Computed values

GGA-PBEsol run on Cr3Si-type AlNb3, Bi_{Nb} center, site fraction 1/24 finished: density of states within about 0.4 eV of the Fermi level = 1.015 states/eV per atom